| Compound | Space group | Case | Method | Remark | Result | observed |
|---|---|---|---|---|---|---|
| trigonal Mg4Hg4S7Se | P3m1, no. 156 | - | r2SCAN meta-GGA | - | formation energy per atom -0.89 eV/atom | - |
| monoclinic Ni2Ru | P2/m, no. 10 | at the lattice parameters of Ni2Cu | PBEsol+DMFT | - | maximum PM-phase persistent d-shell moment 0.216 μ_B; largest instantaneous d-electron local moment 1.548 μ_B; m*/m_band 1.521 | - |
| rhombohedral VHfCN | R3m, no. 160 | - | PET-OMat-S (machine-learned potential) | - | average volume per atom 10.6 A^3/atom | - |
| trigonal ZrSnPt3Se10 | P3m1, no. 156 | -0.8% (0001) biaxial strain | HSE06+D3(BJ) | - | density of electronic states g(E) within roughly 0.4 eV on either side of the Fermi level 0.084 states/eV per atom; E_strain 1.593 meV per atom; mean in-plane stress σ_∥ (positive = tensile) -1.525 GPa | - |
| K2Li2HfS4 | C2/m | - | GAM | doubtful | direction-averaged hole mass m_h (harmonic mean) 0.838 m_0 | - |
| rhombohedral Ga6AlAsSb6 | R3m, no. 160 | - | r2SCAN meta-GGA | - | cell parameter a 4.301 Å; c 73.68 Å; ρ 5.280 g cm⁻³; average nearest-neighbor distance 2.613 Å; min. As–1NN distance 2.461 Å; maximum first-shell bond length around arsenic 2.584 Å | - |
| monoclinic Sr2YBiO2Te3 | Cm, no. 8 | - | DFT (PBEsol) | - | average volume per atom 27.0 A^3/atom | - |
| h-BN | P6_3/mmc, no. 194 | under biaxial strain of -4.5% in the (0001) plane, other dimensions fixed | GFN1-xTB (tight binding) | - | theoretical band gap 3.72 eV | unstrained BN (hexagonal, P63/mmc): band gap = 6.4 eV (approximate) |
| MoTlF6 | R-3 | - | r2SCAN meta-GGA | doubtful: it relaxed to a cell whose proportions differ from the given one's by over 8% | average volume per atom 18.2 A^3/atom | - |
| SnSeO | P31 | +1% biaxial strain in the (0001) plane, other dimensions held | DFT-LDA | - | conduction-band effective mass 0.28 m_0 | - |
| Y3GeN | Pm-3m | - | PET-OMat-S (machine-learned potential) | - | average volume per atom 21.0 A^3/atom | - |
| rhombohedral ScAl3N4 | R3m, no. 160 | -2.25% (11-20) biaxial strain | MACE-MPA-0 (machine-learned potential) | - | E_strain 12.03 meV per atom; mean in-plane stress σ_∥ (positive = tensile) -7.116 GPa | - |
| Cu2ZnSiS2Se2 | Fmm2 | - | HLE16 | - | conduction-band effective mass 0.27 m_0 | - |
| rhombohedral Fe3Sn2 | R-3m, no. 166 | +3% (0001) biaxial strain | DFT (PBEsol) | - | strain component in the direction normal to (0001) -1.845 % | - |
| rhombohedral La4Zn3 | R-3, no. 148 | - | r2SCAN+SOC | - | density of electronic states g(E) within roughly 0.4 eV on either side of the Fermi level 1.065 states/eV per atom | - |
| orthorhombic FePt | Amm2, no. 38 | - | DFT (PBEsol) | - | density of electronic states g(E) within roughly 0.2 eV on either side of the Fermi level 0.916 states/eV per atom; spin polarization around the Fermi energy -55.87 %; largest atomic spin magnetic moment 2.859 μ_B | FePt (chemically ordered): ordered moment = 2.8 μB (for Fe, neutron diffraction) |